First-principles data

* InAlP2 (P-4m2) with Zn on 3.12% of the In sites (3.4×10²⁰ cm⁻³), ordered alloy, periodic array of neutral dopants, at the undoped r2SCAN lattice, no spin-orbit coupling: TASK on r2SCAN geometries (remark: not checked against measurements) energy of the conduction valley at 0.21 of the way from Γ to Z relative to the band edge (undoped host) 0.113 eV, change on doping in the energy of the conduction valley at 0.21 of the way from Γ to Z relative to the band edge -0.007 eV, energy of the conduction valley at R relative to the band edge (undoped host) 0.117 eV, change on doping in the energy of the conduction valley at R relative to the band edge -0.008 eV